Computed values

1. InAl3As4 in P-43m, Rh on In's site, an ordered alloy: r2SCAN (remark: this charge state isn't settled) distance between Rh and its nearest neighbor As in the 0 charge state 2.44 Å, displacement of Rh from the lattice site in charge state 0 0.01 Å
2. (0001) face of beta-Si3N4 bearing 6.0 OH and 6.0 NH species per square nanometre, Hf atom (in C12H33HfN4; bonded to 4 N, and to O of the surface) of reacted Hf(NEtMe)4 (turned into C12H33HfN4 (with H from the slab, on O)), adsorbate coverage of 0.67 per nm²: r2SCAN on r2SCAN+rVV10 geometries (remark: the surface is metastable, as it has a lower form; other products may be lower) ground-state q_Bader(Hf) 2.42 e, final-state partial charge on Hf from Bader analysis, including the charge of the core hole 2.41 e, ΔN_Bader of the adsorbate (core-hole state minus ground state, overestimates charge transfer) 0.17
3. amorphous phase of In-Ga-Zn-O with 1:1:4 cation stoichiometry, O atom (of a hydroxyl; neighbours Zn at 1.97 Å (which has 5 O), Zn at 2.07 Å (5 O), Zn at 2.09 Å (5 O); H at 0.970 Å; 0.97 Å from the defect) at interstitial H (charge +1; as a hydroxyl; nearest metals Zn at 2.4 Å, Zn at 2.4 Å, Zn at 2.5 Å, Zn at 2.7 Å and In at 2.7 Å): r2SCAN (remark: not checked against measurements; a learned potential made the glass; without the cell's charged background, about 0.2 eV higher per unit of positive charge; with the core hole its sign may differ) initial-state O 1s binding energy relative to the average for oxygen in the defect-free film 0.38 eV, initial-state oxygen 1s core-electron binding energy minus that of the same atom without the defect 0.85 eV
4. Al2O3 on the As-terminated (001) face of In0.5Ga0.5As, Al atom (bonded to 1 F at 1.71 Å and 4 O at 1.82 to 2.05 Å; bonded to the added F; 2.2 Å into the amorphous Al2O3 from the interface) at an As dangling bond (backed by one As, one Ga and one In) with added F (charge -1; spin moment 1 μB; 0.2 Å into the In0.5Ga0.5As from the interface) in a stack: PBEsol ΔSCF on HSE06 geometries (remark: atoms' shifts narrowly missed their lab check; one small model of the interface; the alloy is an ordered stand-in; the passivant doesn't stay bonded at the defect; the defect has rebonded away from its first site; the frozen core made Al's shifts 12% off in test molecules) initial-state Al 2p binding energy shift relative to the same atom in the defect-free structure -0.95 eV, final-state component of the Al 2p CLS vs. the same atom in the defect-free cell 0.07 eV
5. Si-Si bond oxidation of SiH3-SiH3 (silicon cluster model) by H2O2 in aqueous solution, microsolvated by 2 additional H2O, c(etchant) = 1 mol/L, oxidation in multiple steps: DLPNO-CCSD(T)/CBS//B3LYP-D4 plus ωB97M-V/SMD solvation (remark: this method missed its lab check; the change with temperature is unreliable) common logarithm of the transition-state theory (TST) rate per bond per second in 1 molar etchant at 80 °C -7.2
6. clean monoclinic ZrO2(-111) substrate after TiI4 adsorption, coverage 0.75 × 10¹⁴ cm⁻², molecular state: r2SCAN+rVV10 (remark: at best metastable, as a reacted form is lower in r2SCAN+rVV10) closest bonding distance of adsorbate I to surface Zr 3.17 Å, closest bonding distance of adsorbate Ti to surface O 1.73 Å, largest adsorption-induced change in I-Ti bond length 0.376 Å
7. near-interface Al vacancy in Al2O3/Al0.25Ga0.75N(0001), d = 3.4 Å from interface 1 into Al0.25Ga0.75N, (0001) Ga-face of Al0.25Ga0.75N abutting Al2O3, NN: 4 N: TASK (remark: one site in one model; the defect moves or rebonds away from this site; a broken-symmetry spin state; the same calculation in HSE06 missed its lab check) ε(+3/+1) − E_VBM, Al0.25Ga0.75N 0.29 eV
8. clean GaAs(110), reaction AsH3(g) → AsH2* + H* (dissociative adsorption; AsH2 goes to the Al atom and H to the As atom) at two bonded surface atoms (bare Al and bare As), 1.35 nm² cell: transition-state theory on r2SCAN+rVV10 (remark: this method missed its lab check on barriers; a higher saddle may lie on the way) log10 of the reaction rate per free site in s⁻¹ from the gas at 1 Torr and 400 °C 0.5, log10 of the reaction rate per free site in s⁻¹ from the gas at 1 Torr and 550 °C 1.0, log10 of the reaction rate per free site in s⁻¹ from the gas at 1 Torr and 700 °C 1.3, log10 of the rate constant in s⁻¹ from the adsorbed state at 400 °C 5.2, log10 of the rate constant in s⁻¹ from the adsorbed state at 550 °C 6.6, log10 of the rate constant in s⁻¹ from the adsorbed state at 700 °C 7.6
9. reconstructed fluorinated h-La2O3(0001) with F, after adsorption of 1.7 HF per nm², in-plane supercell area: 1.20 nm2: r2SCAN+rVV10 (remark: a rebuilt layer, which a real surface needn't reach; from a provisional projection) pre-modification ⟨ICOHP(O–La)⟩ over unbroken backbonds of outward-displaced surface O coordinated by 1 added H -4.11 eV, mean ICOHP of unbroken O–La backbonds after surface modification (lifted surface O bound to 1 added H) -3.41 eV
10. the reaction Al(C2H5)Cl* → AlCl* + C2H5* on Al/Ru-terminated RuAl(110): harmonic transition-state theory on RPBE//rev-vdW-DF2 (remark: an earlier saddle may be higher) log10(kf/s⁻¹) at 200 °C 9.2, log10(kf/s⁻¹) at 300 °C 9.8, log10(kf/s⁻¹) at 400 °C 10.2, lg(k_rev/s⁻¹) at 300 °C, site-normalised, unit coverages 8.6
11. gas-phase dissociation Te(NH2)(NEt2) → Te(NEt2) + NH2: r2SCAN-D4//ωB97X-D3(BJ) (remark: not checked against measurements) bond dissociation energy at 0 K 1.97 eV
12. pristine (1-102) facet of α-Al2O3, etch step *AlCl2 + HCl(g) → *AlCl2-Cl + H (on 1 Cl) (HCl splitting its H-Cl bond; once the site has reacted with 2 HCl), lateral cell size: 1.22 nm²: r2SCAN+rVV10 (remark: so low a frequency is only rough) TS imaginary frequency (lower bound) 90 cm-1
13. a Si vacancy with added 4 H near the interface of SiO2 on the polar faces of 4H-SiC, 0.7 Å into the 4H-SiC from interface 1, the Si face, (0001), of 4H-SiC against SiO2: r2SCAN (remark: one site in one model; the defect moves or rebonds away from this site; includes a wider rearrangement of the stack; not checked against measurements) binding energy of 4 H relative to free atoms (positive = bound), in charge state 0 before and after 15.74 eV, binding energy (positive if bound) relative to 4 free H atoms (Fermi level at the VBM of 4H-SiC) 13.27 eV, binding energy (positive if bound) relative to 4 free H atoms (Fermi level at mid-gap of 4H-SiC) 15.20 eV
14. densified amorphous SiO2 network, reaction Si-O + H2 → Si-H + H-O of one molecule with one Si-O bond, one typical scissile bond of 1.61 Å in the bare host, first coordination shell of the Si to be attacked: 4 O, of the leaving O: 2 Si subtending 142°: r2SCAN+rVV10 (remark: the glass is a bond-switching model) Bader charge on Si at the site of attack 3.26 e, atoms-in-molecules (AIM) net charge of the leaving oxygen -1.63 e
15. bare Cu(110) surface, ordered monolayer of the carboxylic acid C11H5F17O2 (R-COOH → RCOO* + ½ H2, R = 1H,1H,2H,2H-perfluorodecyl): BEEF-vdW on rev-vdW-DF2 geometries (remark: not checked against measurements; a thicker slab binds a little more weakly; a small difference, which magnifies errors) energy change per molecule added on taking the packing density from 2.79 to 3.19 per nm² (negative if energy is released) -1.7 eV, energy change per molecule added on taking the packing density from 3.19 to 3.72 per nm² (negative if energy is released) -1.9 eV
16. amorphous Mo45Si30N25, melt-quenched, atoms at rest: LDA + Kubo-Greenwood on PBEsol geometries (remark: the same calculation in r2SCAN missed its lab check on glasses; quenched so fast that a real film may be bonded otherwise; a learned potential made the glass) ρ0 228 uOhm cm
17. amorphous oxide of In and Ga in the atomic ratio 1:5, O atom (bonded to 1 In and 3 Ga; to 3 Ga without the defect; 2.57 Å from the defect) at interstitial H (charge -1; as H on metal; nearest metals Ga at 1.7 Å, Ga at 1.8 Å, Ga at 2.7 Å, Ga at 3.2 Å and Ga at 3.2 Å): r2SCAN (remark: not checked against measurements; a learned potential made the glass; usually not the lowest form at this charge; without the cell's charged background, about 0.2 eV higher per unit of positive charge; with the core hole its sign may differ) initial-state O 1s binding energy relative to the average for oxygen in the defect-free film 0.68 eV, initial-state oxygen 1s core-electron binding energy minus that of the same atom without the defect 0.10 eV
18. polar Pca2₁ phase of HfO2 with 3.12 cat.% Sr and 6.25 cat.% Ta, 0 GPa, Hf29Ta2SrO64 quasirandom supercell, single configuration, single domain, 1-axis on the long axis, 3-axis on the polarization vector as defined from cubic fluorite: LDA (remark: not checked against measurements) elastic stiffness constant C44 94 GPa, elastic stiffness constant C55 98 GPa, elastic stiffness constant C66 139 GPa
19. elementary step CH3C(CH3)OH* + * → CH3C(CH2)OH* + H* on Pt(111): r2SCAN+rVV10//rev-vdW-DF2 (remark: not checked against measurements) reaction energy E_rxn, non-interacting separate adsorbates -0.33 eV
20. the reaction (CH3)2NNH2* → CH3N(CH2)NH2* + H* on Mo(110) precovered with 1.7 PhEt per nm², 1.75 nm² cell, PhEt: ethylbenzene: RPBE//rev-vdW-DF2 (remark: the search may have missed a lower arrangement of the layer; the clean surface's cell may differ in width) change in apparent activation energy relative to the clean surface, both measured from the gas phase 0.55 eV
21. (-111) facet of monoclinic HfO2 hydroxylated to 2.3 terminal and 2.3 bridging OH sites per nm², band of the bend of OH bonded to Hf (one mode per cell) at the reacting site before the step O-H* + Ru(EtCp)(dmpd) → O-Ru(EtCp)* + Hdmpd (dmpd = 2,4-dimethylpentadienyl), slab model with a cell area of 1.3 nm²: PBEsol (remark: such values missed their lab check in r2SCAN+rVV10) band position (harmonic approximation) 686 cm-1
22. c-BN, O_N–O_N, charge 0, Cs symmetry, atom: the defect's O with the shorter distance to its nearest B, with 3 B as neighbours: PBEsol at r2SCAN's lattice ωE (stiffest axis, all other atoms clamped) 832 cm-1
23. β-Ga2O3 in C2/m, Sb on Ga's site, on the Ga site with 6 O neighbours at a mean 2.00 Å, net spin 1 μB at charge +1 and 0 μB at charge 0: DD-r2SCAN (remark: one charge is never the lowest (negative U)) generalized coordinate change ΔQ, charge states +1/0 2.43 amu^½ Å, largest single-atom relaxation between charge states +1 and 0 0.24 Å
24. rhombohedral perovskite LaAlO3, Ag_Al, chemical potentials referenced to the elemental phases: rev-vdW-DF2 with HSE06 band edges (remark: not checked against measurements) E_form (EF at midgap) 10.17 eV, q minimizing the formation energy E_f(q) at EF = Eg/2 above the VBM -1 e